{"compound": "Mg2FeCuGa4", "space_group": "Amm2", "method": "r²SCAN", "bulk modulus [GPa]": 83}
{"compound": "monoclinic Cs3Pm2BiS6", "space_group": "C2/m", "method": "r²SCAN+rVV10", "shortest Pm–S bond length [Å]": 2.84, "shortest Bi–S bond length [Å]": 2.85, "shortest Cs–S bond length [Å]": 3.47}
{"compound": "monoclinic Cs2Sn2Se2S", "space_group": "C2/m", "method": "r²SCAN+rVV10", "convex hull distance ΔE_hull [meV atom⁻¹]": 38, "cohesive energy E_c [eV atom⁻¹]": 3.37, "density [g/cc]": 4.80, "formation enthalpy with spin-orbit coupling [eV atom⁻¹]": -0.939}
{"compound": "monoclinic MnSnO3", "space_group": "C2/c", "method": "HSE06", "theoretical energy gap [eV]": 2.40}
{"compound": "K3Ag2CrF9", "space_group": "P-3m1", "method": "r²SCAN+U", "density of states at the Fermi level [per eV per atom]": 0.19}
{"compound": "tetragonal Mn3NiRh12", "space_group": "P4/mmm", "method": "r²SCAN", "average Bader volume per Mn atom [Å³]": 9.8, "average Bader volume per Ni atom [Å³]": 10.4, "average Bader volume per Rh atom [Å³]": 14.8}
{"compound": "NaPaF6", "space_group": "Fm-3m", "method": "r²SCAN", "theoretical min. direct gap (incl. SOC) [eV]": 4.75}
{"compound": "cubic Zn2Pt2O7", "space_group": "Fd-3m", "method": "r²SCAN", "density of states at the Fermi level [per eV per atom]": 0.57}